DFT results

interstitial C near the interface of nitrided SiO2 on 4H-SiC(11-20) (0.9 Å into the amorphous SiO2 from interface 2, bonded to 1 N at charge +2, bonded to 1 H + 1 O + 2 Si at charge -2) was studied in DFT-HSE06 (remark: one site in one model; this method missed its lab check), where its transition level above valence band of 4H-SiC (+1/0) equals 0.16 eV, its transition level below conduction band of 4H-SiC (+1/0) equals 2.98 eV, its transition level above valence band of amorphous SiO2 (+1/0) equals 2.75 eV and its transition level below conduction band of amorphous SiO2 (+1/0) equals 4.72 eV.